Computed values

According to rev-vdW-DF2, CH₃N(CH₃)CH₂CH₂N* → CH₃N(CH₂)CH₂CH₂N* + H* on the Al-terminated Ni₂Al₃(10-11) surface (remark: this method missed its lab check) has an activation energy (Ea) relative to the adsorbed reactant state of 1.38 eV.
According to RPBE//rev-vdW-DF2, H₂* dissociation to 2 H* on NH/Ru(0001) at a coverage of 9.8 NH/nm² (simulation cell of 1.02 nm² in the surface plane) (remark: the layer rearranges into a higher form than its reference, and a lower one may exist; getting through the layer probably has a higher barrier) has an activation energy (Ea) relative to the adsorbed reactant state of 0.43 eV, a reverse Ea relative to isolated adsorbed products of 0.37 eV and a transition-state energy relative to the gas-phase reactant of 0.45 eV.
According to RPBE//rev-vdW-DF2, the reaction COH* → CO* + H* on Al/Cu-terminated η2-CuAl(001) (axes b < c < a) has an activation energy (Ea) relative to the adsorbed reactant state of 0.76 eV.
At the RPBE//rev-vdW-DF2 level, dissociation of adsorbed C₂H₆ into 2 adsorbed CH₃ on the Al/Ru-terminated RuAl(110) surface (remark: only an estimate, as no saddle converged; the reactant is unbound in this method, so this means little) shows an activation energy (Ea) relative to the adsorbed reactant state of 2.57 eV.
At the r²SCAN+rVV10//rev-vdW-DF2 level, dissociation of adsorbed Si₂H₆ into 2 adsorbed SiH₃ on the Si-terminated NiSi₂(111) surface precovered with 15.6 Si per nm² (simulation cell of 1.15 nm² in the surface plane) (remark: the same calculation in rev-vdW-DF2 missed its lab check on clean surfaces' barriers) shows an activation energy (Ea) relative to the adsorbed reactant state of 1.13 eV, a transition-state energy relative to the gas-phase reactant of 0.81 eV and a change in apparent activation energy relative to the clean surface, both measured from the gas phase of 0.30 eV.
At the rev-vdW-DF2 level, the reaction Hf(N(CH3)2)3(Cp)* → Hf(N(CH3)2)3* + (Cp)* on Hf/N-terminated HfN(100) (remark: this method missed its lab check; a much lower path may exist; only an estimate, as no saddle converged) shows an activation energy (Ea) relative to the adsorbed reactant state of 1.25 eV and a transition-state energy relative to the gas-phase reactant of -1.09 eV.
According to r²SCAN+rVV10//rev-vdW-DF2, C₂H₂* → CHC* + H* on the Mo/Si-terminated (110) surface of tetragonal MoSi₂ (remark: the same calculation in rev-vdW-DF2 missed its lab check) has an activation energy (Ea) relative to the adsorbed reactant state of 1.93 eV and a transition-state energy relative to the gas-phase reactant of -1.41 eV.
At the optB88-vdW//rev-vdW-DF2 level, dissociation of adsorbed cyclo[CCHCH(O)CHCH] into cyclo[CCCHCH(O)CH]* and H* on Ir(100) (remark: the same calculation in rev-vdW-DF2 missed its lab check) shows an activation energy (Ea) relative to the adsorbed reactant state of 0.54 eV.
According to r²SCAN+rVV10//rev-vdW-DF2, the reaction SiHCl3* → SiCl3* + H* on Co/Si-terminated CoSi(100) precovered with 13.7 Si per nm² (1.17 nm² cell) (remark: the same calculation in rev-vdW-DF2 missed its lab check on clean surfaces' barriers; the slab's lower magnetic state isn't used) has an activation energy (Ea) relative to the adsorbed reactant state of 0.77 eV and a transition-state energy relative to the gas-phase reactant of 0.33 eV.
At the r²SCAN+rVV10//rev-vdW-DF2 level, the reaction Si3H8* → SiH3SiH2SiH2* + H* on Si-terminated C54-TiSi2(111) precovered with 8.8 Br per nm² (1.36 nm² cell) (remark: the same calculation in rev-vdW-DF2 missed its lab check on clean surfaces' barriers; the surface itself rearranges; the layer rearranges into a lower form than its reference; it may split as it lands; the layer has a lower arrangement that the search missed; counts from the reactant's rearranged layer; the top may be too high, as its layer is in a higher form than the reactant's; the search may have missed a lower arrangement of the layer; may include a further rebuilding of the surface; the layer is metastable) shows an activation energy (Ea) relative to the adsorbed reactant state of 2.37 eV.
At the optB88-vdW//rev-vdW-DF2 level, the reaction Mo(PhEt)2* → Mo(PhEt)* + PhEt* on Mo(111) (PhEt: ethylbenzene) (remark: the same calculation in rev-vdW-DF2 missed its lab check; an adsorbate's ring lies on the surface, and has nearly left its metal) shows an activation energy (Ea) relative to the adsorbed reactant state of 0.10 eV.
According to RPBE//rev-vdW-DF2, the reaction SiH2I2* → SiHI2* + H* on Si-terminated CoSi2(111) precovered with 1.3 iPr-amd per nm² (1.49 nm² cell, iPr-amd: N,N'-diisopropylacetamidinate) (remark: the barrier may be too low, as DFT didn't follow the whole path; the reactant is unbound in this method, so this means little) has an activation energy (Ea) relative to the adsorbed reactant state of 1.47 eV.
At the optB88-vdW//rev-vdW-DF2 level, AlF₂I* → AlF₂* + I* over the clean Al-terminated D023-ZrAl₃(110) surface (remark: the same calculation in rev-vdW-DF2 missed its lab check) shows an activation energy (Ea) relative to the adsorbed reactant state of 0.10 eV and a transition-state energy relative to the gas-phase reactant of -2.34 eV.
According to rev-vdW-DF2, the surface reaction HBr(a) → Br(a) + H(a) over Si-terminated Mo₃Si(110) precovered by Br at 7.4 per nm² (simulation cell of 1.35 nm² in the surface plane) (remark: this method missed its lab check on clean surfaces' barriers; the layer rearranges into a higher form than its reference, and a lower one may exist) has an activation energy (Ea) relative to the adsorbed reactant state of 1.03 eV, a reverse Ea relative to isolated adsorbed products of 1.12 eV and a transition-state energy relative to the gas-phase reactant of 0.77 eV.
According to r²SCAN+rVV10//rev-vdW-DF2, the reaction cyclo[C(CO)CHCHCHCH]* → cyclo[CCHCHCHCH]* + CO* on Rh(100) (remark: the same calculation in rev-vdW-DF2 missed its lab check) has an activation energy (Ea) relative to the adsorbed reactant state of 0.79 eV and a transition-state energy relative to the gas-phase reactant of -3.63 eV.
According to r²SCAN+rVV10//rev-vdW-DF2, the reaction Al(CH3CH(CH2)CH3)(dmap)* → Al(CH3CH(CH2)CH3)* + dmap* on Al/Cu-terminated θ-CuAl2(101) (dmap: 1-dimethylamino-2-propoxide) (remark: the same calculation in rev-vdW-DF2 missed its lab check) has an activation energy (Ea) relative to the adsorbed reactant state of 1.46 eV.